Calculations on GeF2 (space group P2_12_12_1, orthorhombic) (+4.5% [001] uniaxial strain) with PBE yield a directional harmonic mean hole mass ⟨1/m_h*⟩⁻¹ of 2.422 m₀.

With AM05, we obtain for ScCu2InO4 (space group C2/m, monoclinic) (remark: doubtful) a directional harmonic mean hole mass ⟨1/m_h*⟩⁻¹ of 3.468 m₀.

Calculations on Ga2B2N3P (space group Cm, monoclinic) (in the unit cell of Al2B2N3P) with RPBE yield a directional harmonic mean hole mass ⟨1/m_h*⟩⁻¹ of 0.480 m₀.

With PBE, we obtain for HfSiC2 (space group R3m, rhombohedral) (remark: doubtful) a directional harmonic mean hole mass ⟨1/m_h*⟩⁻¹ of 1.381 m₀.

Calculations on ordered Zr0.5Ti0.5O2 (space group Cm, monoclinic) with PBEsol (remark: doubtful) yield a directional harmonic mean hole mass ⟨1/m_h*⟩⁻¹ of 4.830 m₀.

Calculations on GaAl2As3 (space group P3m1, trigonal) with PBEsol yield a directional harmonic mean hole mass ⟨1/m_h*⟩⁻¹ of 0.185 m₀.

Calculations on ordered ZnS0.2Se0.8 (space group I-4m2, tetragonal) with PBEsol yield a directional harmonic mean hole mass ⟨1/m_h*⟩⁻¹ of 0.245 m₀.

With PBE, we obtain for BaPbSn2O6 (space group P4/mmm, tetragonal) (remark: doubtful) a directional harmonic mean hole mass ⟨1/m_h*⟩⁻¹ of 1.514 m₀.

Calculations on Li2PbWO6 (space group P4/m, tetragonal) (in the unit cell of Li2GeWO6) with WC (remark: doubtful) yield a directional harmonic mean hole mass ⟨1/m_h*⟩⁻¹ of 1.238 m₀.

Calculations on Sn3ZrS4Se4 (space group P-3m1, trigonal) with vdW-DF yield a directional harmonic mean hole mass ⟨1/m_h*⟩⁻¹ of 0.642 m₀.

With PBEsol, we obtain for KLuS2 (space group R-3m, rhombohedral) (pressure: 1 GPa) a directional harmonic mean hole mass ⟨1/m_h*⟩⁻¹ of 0.458 m₀.

With r2SCAN, we obtain for orthorhombic LaYO3 (space group Pnma, orthorhombic) (remark: doubtful) a directional harmonic mean hole mass ⟨1/m_h*⟩⁻¹ of 1.793 m₀.

With GLLB-SC, we obtain for ordered Sn0.25Si0.75O2 (space group Cmmm, orthorhombic) (under +2.25% shear between [010] and [001]) a directional harmonic mean hole mass ⟨1/m_h*⟩⁻¹ of 1.720 m₀.

Calculations on KAlZr2O6 (space group Amm2) with LDA (remark: doubtful) yield a directional harmonic mean hole mass ⟨1/m_h*⟩⁻¹ of 2.336 m₀.

With PBEsol, we obtain for Sr2ZrTiO6 (space group Amm2) (remark: doubtful) a directional harmonic mean hole mass ⟨1/m_h*⟩⁻¹ of 1.394 m₀.

With LDA, we obtain for GeSi3O8 (space group Cmmm) a directional harmonic mean hole mass ⟨1/m_h*⟩⁻¹ of 1.216 m₀.